Simulation summary

ordered Cd₀.₅Hg₀.₅Se (P4/mmm, no. 123), 3/3 superlattice by CHGNet 0.3.0 (machine-learned potential) -> volume per atom 25.0 Å3/atom
HfVNi₂Ge₂ (Pmm2, no. 25), 1/1 superlattice by DFT-r2SCAN -> formation energy -0.44 eV atom⁻¹
Sr₂InSi (Amm2, no. 38) by PET-OMAD-S (machine-learned potential) -> volume per atom 30.8 Å3/atom
Na₂SrSeS (P3m1, no. 156), 1/1 superlattice by DFT-HSE06 -> calculated band-gap energy 3.55 eV
TaV₅ (P3̄m1, no. 164) by DFT-r2SCAN -> electronic DOS in a window of about ±0.4 eV centered on the Fermi energy 1.534 states/eV per atom
ZrSnSi₂O₈ (I4̄, no. 82), 1/1 superlattice by DFT-HSE06 -> calculated band-gap energy 4.82 eV
FeIr₄ZnGa₂ (P4/mmm, no. 123) by vdW-DF2 -> calculated band-gap energy 0.00 eV
Li₄ReWS₆ (R32, no. 155), 2/2 superlattice by DFT-PBEsol -> formation energy -0.83 eV atom⁻¹